- PbSn2Se3 (P-3m1): vdW-DF2 formation energy per atom -0.61 eV/atom
- Rb2CaBr4 (I4/mmm): rMS-RPBEl formation energy per atom -1.93 eV/atom
- NaLiRu2S6 (C2): vdW-DF2 (remark: doubtful: it includes the strain energy of another functional's geometry) formation energy per atom -0.58 eV/atom
- In2STe2 (R-3m): GAM (remark: doubtful: it includes the strain energy of another functional's geometry) formation energy per atom -0.06 eV/atom